DFT results

RuAl (Pm-3m, no. 221), nickel atoms randomly occupying ruthenium lattice sites, 11.8 defects per 100 lattice sites, i.e. 24% of the Ru sublattice by PBEsol → theoretical density 7.60 g/cm³, volumetric strain with respect to the ideal crystal with an equal number of sites (error bar of at least 0.5 percentage points) -2.2 %